DFT results

r²SCAN shifted to the HSE06 gap run on CaPd₂F₆ [C2/c, no. 15] finished: refractive index at 589 nm (along a) = 1.71, refractive index at 589 nm (along b) = 1.84, refractive index at 589 nm (perpendicular to the ab plane) = 2.04
HSE06 run on YAsO₃ [R3̄, no. 148] finished: calculated least direct gap = 5.71 eV, calculated band gap with spin-orbit coupling = 5.63 eV
r2SCAN run on Sc₃Mo [Pnma, no. 62] finished: energy of formation = 0.12 eV per atom
r2SCAN run on Mg2RhPd9 [P4/mmm] finished: nearest neighbours (Pd–Pd) = 2.75 Å, nearest neighbours (Rh–Pd) = 2.75 Å, nearest neighbours (Mg–Pd) = 2.76 Å
r²SCAN+rVV10 run on C₃H₄BrCdN₃S [P2₁/c, no. 14] finished: elastic constant (C46) = 1.7 GPa
r2SCAN run on Zr₅Ge₃O [P6₃/mcm, no. 193] (remark: metallic, and in good metals electrons carry most of the heat) finished: bulk over shear modulus = 1.63, longitudinal sound speed = 6.13 km/s, transverse sound speed = 3.56 km/s, mean sound speed = 3.95 km/s, Debye temperature = 455 K, minimum lattice thermal conductivity = 1.1 W/(m K)
r2SCAN run on SrY₂PdO₆ [P2₁/c, no. 14] finished: electron density of states mass = 5.6 m_e, effective density of conduction states at 300 K = 3.3e+20 per cm³, distance to the next conduction band = 0.00 eV, hole mass = 3.2 m_e, hole density of states mass = 3.3 m_e, effective density of valence states at 300 K = 1.5e+20 per cm³
r2SCAN run on MoCoP2 [Pnma] finished: absorption of a small sphere in water (400 to 700 nm) = 10 μm²/μm³, absorption of a small sphere in water (700 to 1350 nm) = 4.5 μm²/μm³
r2SCAN run on BeInF₅ [C2/c, no. 15] finished: mean Bader charge (Be) = 1.79 e, mean Bader charge (In) = 2.26 e, mean Bader charge (F) = -0.81 e
r²SCAN+U run on La3NpO7 [P-1] finished: electrons per atom (filled shells, Np 5f) = 3.6, band centre from the valence band top (filled shells, Np 5f) = -1.64 eV, electrons per atom (filled shells, O 2p) = 4.7, band centre from the valence band top (filled shells, O 2p) = -2.76 eV
r²SCAN+U run on Rb₄TlCu₃F₁₂ [Im3̄m, no. 229] finished: other spins edge below the valence band top = 0.57 eV, other spins edge above the conduction band bottom = 1.22 eV
r2SCAN run on LaMg₃Ga₂ [Immm, no. 71] finished: field gradient Vzz (La) = 13.4 ×10²¹ V/m², field gradient's asymmetry (La) = 0.12, quadrupole coupling size (La) = 66.9 MHz, highest NQR line (La) = 14.3 MHz
r2SCAN run on Ni₂Zn₂Al [Imma, no. 74] finished: width of hyperbolic range = 0.00 eV, mean interband ε2 from 800 to 2500 nm = 29
r²SCAN+rVV10 run on CaAgSb₂ [P4/nmm, no. 129] finished: states at the Fermi level = 0.51 per eV per atom
r2SCAN run on SrAu8Zn4 [I4/mmm] finished: nearest neighbours (Au–Zn) = 2.69 Å, nearest neighbours (Sr–Au) = 3.13 Å
r²SCAN+rVV10 run on Eu2NI [R-3m] finished: site moments (Eu) = 6.67 μB, site moments (N) = -0.23 μB